Computed values

At the DFT-HSE06 level, monoclinic ZnCdMg₂Te₄ (space group Cm) (-1.5% uniaxial strain along [001], other dimensions held) shows a calculated electronic band gap of 2.33 eV.
According to DFT-HSE06, TiCu2Zn (space group P4/mmm) has a calculated electronic band gap of 0.00 eV.
At the WC level, chalcopyrite magnesium germanium diarsenide (at 1 GPa) shows a calculated electronic band gap of 0.61 eV.
According to TASK, orthorhombic Hg₂BeTe₃ (space group Cmc2₁) has a calculated electronic band gap of 1.09 eV.
According to DFT-r2SCAN, tetragonal Ni₄Mo₅ (space group I4/mmm) (-1% uniaxial strain along [110]) has a calculated electronic band gap of 0.00 eV.
In the lab, unstrained FeSi (phase not stated) shows a band gap of 0.05 eV (100 to 170 K, transport gap from intrinsic conductivity, intrinsic conductivity Arrhenius fit). At the DFT-HSE06 level, CsCl-type iron monosilicide (+1% biaxial strain in the (111) plane) shows a calculated electronic band gap of 0.00 eV.
According to HISS, monoclinic V₂Bi₃ScO₉ (space group C2/m) (remark: doubtful: the run may have ended in a false, metastable or unconverged electronic or spin state) has a calculated electronic band gap of 0.00 eV.
At the DFT-PBEsol level, Ni3CdAl2 (space group P4/mmm) shows a calculated electronic band gap of 0.00 eV.
At the DFT-PBEsol level, CsCl-type PdTi (at 7.5 GPa) shows a calculated electronic band gap of 0.00 eV.
At the DFT-r2SCAN level, monoclinic ordered HfTe₀.₂₅Se₀.₇₅ (space group C2) (+1.6% biaxial strain in the (010) plane) shows a calculated electronic band gap of 0.00 eV.
According to M05, rhombohedral BiInNa₂Cl₆ (space group R3) has a calculated electronic band gap of 4.91 eV.
At the DFT-r2SCAN level, YCoIn5 (space group P4/mmm) (+2.4% uniaxial strain along [001]) shows a calculated electronic band gap of 0.00 eV.
At the SCAN0 level, monoclinic Sn₂PdNiS₆ (space group Cm) shows a calculated electronic band gap of 2.90 eV.
At the GW (G₀W₀@r²SCAN) level, tetragonal CdRb₂GeSe₄ (space group I4̄) (+4.5% shear strain between [100] and [001]) shows a calculated electronic band gap of 2.99 eV.
According to SOGGA11, tetragonal Al₅CuRh₄ (space group P4/mmm) (-1.2% biaxial strain in the (001) plane) has a calculated electronic band gap of 0.00 eV.
At the HSEsol level, monoclinic C₂H₄N₄ (space group P2₁/c) (at 1.5 GPa) shows a calculated electronic band gap of 6.16 eV.
At the DFT-HSE06 level, rhombohedral Ni₂PtGe₄ (space group R3̄m) (+2.4% biaxial strain in the (0001) plane, other dimensions held) shows a calculated electronic band gap of 0.00 eV.
According to DFT (LDA), MnAl (space group Pm-3m) (+1% biaxial strain in the (110) plane) has a calculated electronic band gap of 0.00 eV.
According to DFT (LDA), trigonal SiGe₈C₇ (space group P3m1) has a calculated electronic band gap of 0.00 eV.
According to r²SCAN+D3(BJ), monoclinic TiHf₂S₄Se₂ (space group Cm) has a calculated electronic band gap of 0.40 eV.
At the OFR2 level, rhombohedral Sb₃AsS₃ (space group R3̄m) (+1.5% biaxial strain in the (0001) plane) shows a calculated electronic band gap of 0.00 eV.
According to rVV10, monoclinic C₆H₈N₈O₈ (space group C2/m) (at 1.5 GPa) has a calculated electronic band gap of 0.84 eV.
According to sX-LDA, rhombohedral SbInF₆ (space group R3̄) (remark: doubtful: it relaxed to a cell whose proportions differ from the given one's by over 8%) has a calculated electronic band gap of 3.88 eV.
According to DFT-HSE06, orthorhombic ordered Mg₀.₂₅Cd₀.₇₅Te (space group Amm2) has a calculated electronic band gap of 1.85 eV.